According to ωB97M-V//ωB97X-D3(BJ), e + Ge(SiH3)2 → SiH3 + Ge(SiH3)+ + 2e (dissociative ionization, gas phase) (remark: not checked against measurements) has a thermochemical reaction threshold ΔE(0 K) of 9.94 eV.
According to HSE06 (relaxed in HSE06), F on O's site in amorphous In-Ga-Zn oxide (In:Ga:Zn = 3:1:1) (at an O site originally bonded to Zn at 1.92 Å, In at 2.06 Å, In at 2.08 Å, Fermi level at the conduction band minimum, against ½F2 and ½O2) (remark: a learned potential made the glass; not checked against measurements; one site in one model; the ion has left its site, so it's more like an interstitial near a neutral vacancy) has an E_f (q = -1) of -0.29 eV.
According to HSE06-D3(BJ)//r2SCAN+rVV10 with a ωB97M-V cluster correction, the reaction H* + H* → H2(g) (recombinative desorption) at the two atoms of one dimer (Si-H and Si-H) on H-covered Si(001)-2×1, with one C atom in the nearest like top site that isn't bonded to the site (in-plane supercell area 2.36 nm²) (remark: not checked against measurements) has an energy change of reaction, final state = separated products of 2.28 eV, a reaction energy to the adsorbed products, before desorption of 2.22 eV and a desorption energy of the volatile product of 0.06 eV.
According to r2SCAN-D4//ωB97X-D3(BJ), the gas-phase ion-pair formation e⁻ + Te(NMe2)(OH) → Te(NMe2)⁺ + OH⁻ + e⁻ (remark: not checked against measurements) has a thermochemical reaction threshold ΔE(0 K) of 8.43 eV.
According to r2SCAN ΔSCF on r2SCAN+rVV10 geometries, an O atom (in C4H10O3P; bonded to P, and to Zr of the surface) of reacted BuPO3H2 (split into C4H10O3P (on Zr) and H (on O)) on hydroxylated (-111) surface of monoclinic ZrO2 with 4.5 bridging OH groups per nm² (at a coverage of 0.75/nm²) (remark: its lab check passed, but had no case like this; other products may be lower) has an O 1s core-electron binding energy (CEBE) from the adsorbate-free substrate's vacuum level on a scale anchored to one measured line of 536.00 eV, a ΔEB(O 1s) relative to the substrate line of 1.34 eV, an initial-state component of the O 1s binding energy shift with respect to the substrate line of 0.36 eV and a relaxation contribution to the O 1s chemical shift with respect to the substrate peak of 0.98 eV.
At the optB88-vdW//rev-vdW-DF2 level, COH* → CO* + H* on Co/Si-terminated CoSi2(110) (remark: the same calculation in rev-vdW-DF2 missed its lab check) shows a transition-state energy relative to the adsorbed reactant of 0.69 eV.
According to a collision-limit estimate on CCSD(T)//PBE0-D3(BJ), the gas-phase reaction MoOBr3 → MoOBr2 + Br (remark: not checked against measurements) has a log10 k∞ (s⁻¹), upper bound, 200 °C of -12.3, a log10 k∞ (s⁻¹), upper bound, 300 °C of -7.3 and a log10 k∞ (s⁻¹), upper bound, 400 °C of -3.7.
According to optB88-vdW//r2SCAN+rVV10, the reaction N-H* + Ru(tmm)(CO)3 → N-Ru(CO)3(tmm·H)* (Ru(tmm)(CO)3 = tricarbonyl(trimethylenemethane)ruthenium) at a full inhibitor layer of benzoic acid (bound by PhCOOH + NH2* → C7H5O2* + NH3; 4.3 per nm²), less one molecule per cell, on NH2/NH-terminated amorphous Si3N4 (4.3 NH2/nm², 4.3 NH/nm²) (in-plane cell area 1.16 nm²) (remark: not checked against measurements; its edge-sharing tetrahedra may be unusually reactive; one patch of a glass that a learned potential made; the slab has a lower form) has an E(adsorbed products) − E(separated reactants) of 1.56 eV.
At the HSE06 level, hafnium-site chromium in baddeleyite-type hafnium(IV) oxide (charge -2, spin 2, about C1 symmetry, nucleus: O with 2 Hf at 1.97 to 2.08 Å and 1 Cr at 1.98 Å, 1.98 Å from the atom with the most spin) shows a smallest-magnitude principal value of the ¹⁷O hyperfine tensor of 0.51 MHz, an intermediate-magnitude principal value of the ¹⁷O hyperfine tensor of -0.62 MHz, a ¹⁷O principal hyperfine coupling constant (largest in magnitude) of 1.85 MHz and a core-polarization contribution to the ¹⁷O isotropic hyperfine coupling constant of 0.19 MHz.
At the optB86b-vdW level, AbA-BcB-CbC-AcA-stacked 4-layer WSe2 (registry given bottom first, anions in caps) (remark: not checked against measurements) shows a lattice constant set equal to that of the freestanding monolayer of 3.297 Å, an interlayer binding energy per interface of 25.00 meV/Å², a potential step (top vacuum minus bottom vacuum) of 0.0 mV and a 2D electric polarization along the upward surface normal of 0.000 pC/m.
At the rev-vdW-DF2 level, AlH3(N(CH3)3) adsorbed on Al-terminated RuAl(100) precovered with 16.7 O per nm² (1.07 nm² cell) (remark: this method missed its lab check on clean surfaces; the surface itself rearranges; the layer rearranges into a lower form than its reference; an adsorbed state may be short-lived; it may split as it lands; the layer has a lower arrangement that the search missed) shows an adsorption energy E_ads (negative = bound) of -0.34 eV.
According to ωB97M-V//ωB97X-D3(BJ), gaseous SiMe3Br (name: bromotrimethylsilane) (remark: not checked against measurements) has a VIE of 10.05 eV and an adiabatic ionization energy of 9.72 eV.
According to r2SCAN on PBEsol geometries, Fe lattice sites left vacant at random in iron disilicide in P4/mmm (concentration 19% on the iron sublattice, 6.2 per 100 sites overall) has a DOS at EF of 0.23 states/(eV atom).
At the GGA-PBEsol level, Cu lattice sites left vacant at random in copper dialuminide in I4/mcm (concentration 19% on the copper sublattice, 6.2 per 100 sites overall) shows a mass density of 4.15 g/cm3 and a volume dilatation referred to a perfect lattice of as many sites (uncertain by no less than 0.5 percentage points) of -2.6 %.
At the TASK on r2SCAN geometries level, F-43m SiGe with [Al_Si] = 1.5×10²¹ cm⁻³ (6.25% of Si sites) (non-SOC calculation, ordered alloy host at its undoped r2SCAN lattice constants, periodic neutral impurity array) (remark: not checked against measurements) shows a free holes per dopant of 1.
According to r²SCAN, an In atom (bonded to 6 O; 3.06 Å from the defect) at interstitial H (charge -1; as H on metal; nearest metals In at 1.7 Å, In at 2.1 Å, Zn at 2.9 Å, Ga at 3.0 Å and In at 3.1 Å) in amorphous In-Ga-Zn-O (In:Ga:Zn = 4:2:3) (remark: not checked against measurements; a learned potential made the glass; usually not the lowest form at this charge; without the cell's charged background, about 0.2 eV higher per unit of positive charge; with the core hole its sign may differ) has an initial-state ΔBE(In 1s) vs. the In mean in the defect-free film of -0.78 eV and a change in the atom's initial-state In 1s binding energy on introducing the defect of 0.00 eV.
At the r²SCAN level, an O vacancy near the interface of amorphous SiO2 on amorphous InGaZnO4 (model 2) (0.5 Å into the amorphous InGaZnO4 from interface 2, at a site bonded to 2 In + 1 Si) (remark: one site in one model; one charge is only metastable; the glass itself may hold the carrier; the defect moves or rebonds away from this site; not converged with the cell's size; a lower structure may be missing; the same calculation in HSE06 missed its lab check) shows a thermodynamic transition level ε(+2/0) relative to the valence band maximum of amorphous InGaZnO4 of 2.31 eV.
According to HSE06 ΔSCF on r2SCAN geometries, an O atom (neighbours Ga at 1.83 Å (which has 4 O), Ga at 1.85 Å (4 O), Zn at 1.96 Å (4 O)) in amorphous In-Ga-Zn-O (In:Ga:Zn = 1:3:2) (defect-free, melt-quenched sample 7) (remark: not checked against measurements; a learned potential made the glass) has an O 1s XPS binding energy shift vs. the mean over O atoms in the defect-free film of 0.60 eV.
According to PBE0-D3(BJ)//ωB97X-D3(BJ), the gas-phase dissociative ionization e⁻ + CH2tBu → tBu⁺ + CH2 + 2 e⁻ (parent molecule: neopentyl radical) (remark: not checked against measurements) has a thermochemical reaction threshold ΔE(0 K) of 10.65 eV.
According to HSE06 + transition-state theory with a kT/h prefactor, regular Zn-O bond near the a-HfO2/a-InGa3Zn2O8 interface (0.2 Å into the amorphous InGa3Zn2O8 from interface 2, total charge 0, reaction: Zn-O + H2 → Zn-H + H-O) (remark: one path at one site in one model; not checked against measurements) has a decadic logarithm of the ZPVE-corrected rate constant of the reverse reaction in s⁻¹ at 125 °C of 4.0 and a decadic logarithm of the ZPVE-corrected rate constant of the reverse reaction in s⁻¹ at 400 °C of 7.9.
According to PBE0-D3(BJ)//ωB97X-D3(BJ), the gas-phase dissociative electron attachment e⁻ + AsH2(OiPr) → AsH2 + OiPr⁻ (remark: not checked against measurements) has a thermochemical reaction threshold ΔE(0 K) of 1.09 eV.
At the GGA-PBEsol level, magnesium- and zirconium-codoped wurtzite AlN, with 4.17% and 4.17% of cation sites occupied, respectively (fully relaxed, single Al44Mg2Zr2N48 SQS) (remark: the same calculation in r2SCAN+rVV10 missed its lab check) shows a thickness coupling coefficient kt² of 9.9 %.
According to PBE0-D3(BJ), the gas-phase reaction Ni(tmeda)Cl2 → Ni(tmeda)Cl + Cl (tmeda: tetramethylethylenediamine) (remark: not checked against measurements) has a ΔH_rxn at 298 K of 360.4 kJ/mol and a ΔS_reaction (T = 298 K, P = 1 bar) of 143 J/(mol K).
According to ωB97M-V without VV10//ωB97X-D3(BJ), gaseous (CF3)2CO (name: hexafluoroacetone) has a dipole moment μ of 0.48 D and a rotationally averaged electronic polarisability in the static limit of 6.77 Å3.
At the LDA level, layered hexagonal (held flat) GaN with In on 33.3% of the cation sites (clamped to the wurtzite phase's (0001) plane at +3% biaxial strain, one quasi-random Ga32In16N48 cell) (remark: not checked against measurements) shows an energy relative to the wz film of 382.9 meV per formula unit.
According to PBEsol on rescaled r2SCAN geometries, a freestanding (0001) thin film (t = 0.43 nm) of elemental ruthenium in P6_3/mmc (number of atomic layers: 2, T: 300 K, transport axis: [1-100]) (remark: not checked against measurements) has a width-normalized ballistic conductance of 8.74 G₀/nm, a ballistic conductance per unit area of 1.60 ×10¹⁵ S/m², a (G_bal/A)/(G_bal/A)_bulk of 1.13 and a (σ/τ)/(σ/τ)_bulk at equal constant τ of 0.805.
At the HSE06 level, a Ga atom (bonded to 3 O at 1.76 to 1.91 Å and 1 N at 2.05 Å; bonded to the added N; 4.1 Å into the amorphous InGaZnO4 from the interface) at an O vacancy with added N (charge +3; spin moment 2 μB; 2.7 Å into the amorphous InGaZnO4 from the interface) in a stack of amorphous Al2O3/amorphous InGaZnO4 heterostructure (remark: one small model of the interface; includes a wider rearrangement of the stack; atoms move off their sites) shows a ground-state intrinsic atomic orbital (IAO) charge on the gallium atom of 1.00 e.
According to PBEsol (partly with r2SCAN force constants) + T-matrix and Boltzmann transport, magnesium-site phosphorus in magnesium monoxide in Fm-3m (q = +1, n_def = 1 × 10²⁰ cm⁻³, no scattering by free carriers) (remark: the same calculation in r2SCAN missed its lab check on dopants that give free carriers) has an average mass-only phonon-defect scattering rate at 2 THz of 0.0078 ns⁻¹, an average mass-only phonon-defect scattering rate at 3 THz of 0.045 ns⁻¹, an average mass-only phonon-defect scattering rate at 4 THz of 0.17 ns⁻¹, an average mass-only phonon-defect scattering rate at 6 THz of 1.6 ns⁻¹, an average mass-only phonon-defect scattering rate at 8 THz of 15 ns⁻¹ and an average mass-only phonon-defect scattering rate at 12 THz of 5.3 ns⁻¹.
According to r²SCAN, interstitial C in α-Al2O3 in R-3c (charge +4) (remark: metastable, as the same atoms form a lower defect) has a mean Bader charge on 4 O atoms at 1.4 Å from the defect centre of -1.41 e, a mean Bader charge on 2 Al atoms at 2.2 Å from the defect centre of 2.49 e, a q_Bader(Al) for one atom 2.3 Å from the defect center of 2.50 e, a q_Bader(Al) for one atom 2.7 Å from the defect center of 2.50 e, a q_Bader(O) for one atom 2.8 Å from the defect center of -1.66 e and a q_Bader(Al) for one atom 2.9 Å from the defect center of 2.51 e.
At the rev-vdW-DF2 level, Al(C2H5)F2(ads) → Al(C2H5)F(ads) + F(ads) on Al-terminated γ-TiAl(110) (remark: this method puts whole depositions too far uphill) shows a reaction energy for separately adsorbed reactants and products of 0.42 eV.
According to ωB97M-V//ωB97X-D3(BJ), the gas-phase dissociative electron attachment e⁻ + SiMe2(iPr) → SiMe2⁻ + iPr (remark: not checked against measurements) has a thermochemical reaction threshold ΔE(0 K) of 1.90 eV.
At the PBE0-D3(BJ) level, the gas-phase reaction SiCl2(NCMe) → SiCl2 + MeCN (NCMe: acetonitrile) (remark: not checked against measurements) shows a bond dissociation enthalpy at 298 K of 49.9 kJ/mol and an entropy of reaction, ΔS_rxn (T = 298 K, P = 1 bar) of 135 J/(mol K).